{"formula": "monoclinic SiC4N4H10", "sg": "#15", "xc": "r2SCAN with the gap of HSE06, with independent particles", "highest principal refractive index at 1550 nm": 1.78}
{"formula": "Sb2Te2S", "sg": "R-3m", "xc": "Boltzmann equation in r2SCAN+rVV10", "remark": "relaxed again to a volume 9% larger than its try's", "share of the lattice thermal conductivity that is tunnelling between modes at 300 K by the Boltzmann equation in r2SCAN [%]": 13.00, "ratio of the best direction's lattice thermal conductivity to the worst's at 300 K by the Boltzmann equation in r2SCAN": 3.87, "lattice thermal conductivity in its worst direction at 300 K by the Boltzmann equation in r2SCAN [W/(m K)]": 0.54, "mean width of the phonons, as a share of their frequency, at 300 K by the Boltzmann equation in r2SCAN [%]": 5.00, "mean lattice thermal conductivity at 300 K by the Boltzmann equation in r2SCAN [W/(m K)]": 1.58}
{"formula": "Ti3Ru4Si", "sg": "R-3m", "xc": "G₀W₀@r2SCAN", "remark": "a lower bound", "lifetime of electrons at 2 eV by G0W0 [fs]": 32.9, "inelastic mean free path of electrons at 2 eV by G0W0 [nm]": 5.5, "lifetime of holes at 2 eV by G0W0 [fs]": 32.9, "inelastic mean free path of holes at 2 eV by G0W0 [nm]": 8.4}
{"formula": "cubic CrAl7", "sg": "#225", "xc": "DFT (r2SCAN)", "width of the hyperbolic range of photon energy [eV]": 0.00, "chroma C*": 4, "lightness L*": 90, "redness a*": -2, "yellowness b*": 4, "least plasma energy over polarisations [eV]": 6.70}
{"formula": "BaCaGa4O8", "sg": "Imm2", "case": "temperature: 300, carriers: electrons, doping: 19", "xc": "AMSET in r2SCAN with spin-orbit coupling", "mobility of electrons at 300 K by AMSET [cm²/(V s)]": 36, "Seebeck coefficient with 10¹⁹ electrons per cm³ at 300 K by AMSET [μV/K]": -156, "peak power factor with electrons at 300 K by AMSET [μW/(cm K²)]": 3.1}
{"formula": "orthorhombic Zr4BN2", "sg": "#63", "xc": "DFT (r2SCAN)", "volume [Å³ per atom]": 14}
{"formula": "tetragonal KPb4S5", "sg": "#87", "xc": "r2SCAN+rVV10", "volume [Å³ per atom]": 26}
{"formula": "MnTiSe4", "sg": "P-3m1", "xc": "DFT (r2SCAN)", "calculated band gap [eV]": 0.0}
{"formula": "triclinic FeVO4·H2O", "sg": "#2", "xc": "Boltzmann equation in r2SCAN+U", "mean width of the phonons, as a share of their frequency, in r2SCAN+U at 300 K [%]": 35.6}
{"formula": "orthorhombic Hf3SiN", "sg": "#63", "xc": "DFT (r2SCAN)", "net moment [μB per atom]": 0.0}
{"formula": "hexagonal YRh2Si", "sg": "#194", "xc": "G₀W₀@r2SCAN", "lifetime of electrons at 2 eV by G0W0 [fs]": 10.2, "inelastic mean free path of electrons at 2 eV by G0W0 [nm]": 2.3, "inelastic mean free path of electrons at 5 eV by G0W0 [nm]": 0.5, "lifetime of holes at 2 eV by G0W0 [fs]": 7.7, "inelastic mean free path of holes at 2 eV by G0W0 [nm]": 2.1}
{"formula": "triclinic V3O6(AsO4)", "sg": "#2", "xc": "r2SCAN+U", "energy of formation [eV per atom]": -2.0}
{"formula": "orthorhombic Mg3Ir2P2", "sg": "#63", "case": "(041) surface", "xc": "DFT (r2SCAN)", "surface energy [J/m²]": 1.2}
{"formula": "tetragonal GdVO4", "sg": "#88", "xc": "hybrid DFT (HSE06)", "calculated least direct gap [eV]": 4.48}
{"formula": "Zr3AlC2 MAX phase", "xc": "r2SCAN+rVV10", "energy of formation [eV per atom]": -0.9}
{"formula": "Sr2Sb2O7", "sg": "Imma", "xc": "hybrid DFT (HSE06)", "complexity factor of the electrons in HSE06": 1, "electron mass in HSE06, in the lightest direction [mₑ]": 0.31, "electron mass in HSE06, in the heaviest direction [mₑ]": 0.35, "assured complexity factor of the electrons in HSE06": 1, "assured density-of-states mass of the electrons in HSE06 [mₑ]": 0.33, "least vertical distance from the electrons' band to the next, near its edge, in HSE06 [eV]": 3.28}